Computed values

Calculations on LaLuO₃ (Pnma, orthorhombic) (uniaxially strained by +1% along [100]) with DFT-r2SCAN yield a d_max from O to its first coordination shell of 2.538 Å and an avg. transverse strain ε_T of -0.314 %. With DFT-PBEsol, we obtain for Ti₄RhCu (P4/mmm, tetragonal) a theoretical bandgap energy of 0.00 eV. Calculations on BaCdW₂O₈ (I4̄m2, tetragonal) with HSE06+BSE yield an exciton binding energy (lowest direct state) of 0.948 eV, a lowest bright exciton energy of 3.810 eV and a real part of the complex refractive index at 589 nm with excitonic effects of 1.942. Calculations on Pd₅Al (C2/m, monoclinic) with DFT-r2SCAN yield a ΔH_f of -0.45 eV/atom. With GFN1-xTB (tight binding), we obtain for Pb₃CdTe₄ (C2/m, monoclinic) a lowest optical phonon frequency at Γ (imaginary shown as negative) of 60.84 cm^-1. Calculations on CaPdGa₂Pb (I4mm, tetragonal) with SOGGA11 (remark: doubtful: it relaxed to a cell whose proportions differ from the given one's by over 8%; without LO-TO splitting) yield a highest-frequency Γ mode without LO–TO splitting of 189 cm^-1. Calculations on Ti₂PtPd (Cmmm, orthorhombic) with PET-MAD-S 1.6 (machine-learned potential) yield a Voigt–Reuss–Hill shear modulus of 71.37 GPa, an E_Hill of 188.0 GPa, a ν_H of 0.317, a polycrystalline longitudinal elastic wave velocity v_l of 4.972 km s⁻¹, an aggregate shear-wave velocity V_S of 2.572 km s⁻¹ and a Debye temperature Θ_D from the average sound velocity of 345.4 K. With DFT (LDA), we obtain for B4N3P (Cm) (-0.5% biaxial strain in the (001) plane) a theoretical E_g^dir of 0.946 eV. With DFT-PBEsol, we obtain for Ca₂ZnCd₃Ga₂Al₂ (C2, monoclinic) a mean atomic volume of 21.0 Å³ per atom. With rVV10, we obtain for BiSb3S4Te2 (Cm) (+1% uniaxial strain along [010]) a lowest optical phonon frequency at Γ (imaginary shown as negative) of -25.44 cm^-1. Calculations on Sn₂Pb₃Si₃ (Cmm2, orthorhombic) with DFT-r2SCAN yield a d_max from Si to its first coordination shell of 2.719 Å. Calculations on Hf₂NbSb (P4/mmm, tetragonal) with PBEsol+DMFT yield a maximum PM-phase persistent d-shell moment of 0.102 μB, an instantaneous d-shell moment (maximum over sites) of 1.700 μB and an effective mass enhancement of 1.052. With DFT-PBEsol, we obtain for SnPbAuI7 (P1) (remark: doubtful) an electron effective mass m* of 0.44 m_0. With DFT-HSE06, we obtain for Zn₂Ge₂Bi₃As (C2, monoclinic) a mean atomic volume of 29.2 Å³ per atom. With PET-OMat-S (machine-learned potential), we obtain for AuGaTeSe (I2₁2₁2₁, orthorhombic) a maximum phonon frequency at Γ (simulation cell) of 202.0 cm^-1. With DFT-PBEsol, we obtain for YIn₂ScO₆ (P1, triclinic) a Debye temperature Θ_D from the average sound velocity of 449.1 K.